With scalar-relativistic r2SCAN, we obtain for an isolated neutral Cu–Tc atom pair (lowest state found, referenced to the free atoms) (remark: not checked against measurements; r2SCAN's free Tc atom has a configuration that isn't the lowest in CCSD(T)) a two-body interaction energy at 1.5 Å separation of 10.79 eV, a two-body interaction energy at 1.6 Å separation of 6.014 eV, a two-body interaction energy at 1.8 Å separation of 0.915 eV, a two-body interaction energy at 2 Å separation of -1.105 eV and a two-body interaction energy at 2.2 Å separation of -1.896 eV.